DFT results

crystal; system; functional; remark; single-point removal energy of neutral SiCl with no geometry optimization [eV]
Si(111), with one Cl on each top Si atom; recoil ejection of SiCl from the surface, kick 25° from the outward normal at a random open azimuth to the group SiCl as a whole, which has 3 Si-Si bonds to the surface and whose Si lies 2.06 Å below the highest atom, 1.15 nm² cell at 0 K; r2SCAN meta-GGA; this method missed its lab check on differences between elements' cohesive energies; 6.14